formula & space group & case & method & result \\
\hline
LaPd & Pnma & on the lattice of PuPd & PBEsol & calculated Eg 0.0 eV \\
wurtzite-stannite copper cadmium germanium sulfide & Pmn21 & - & PBEsol & conduction-band effective mass 0.10 m0 \\